Simulation summary

| Crystal | Symmetry | Functional | Crystallographic density Dx [g/cm^3] | Formation energy ΔEcp relative to the most competing phases [meV/atom] | Cohesive energy of the solid [eV per atom] |
|---|---|---|---|---|---|
| monoclinic MgS3Zn2 | #9 | r²SCAN | 3.38 | 20 | 3.45 |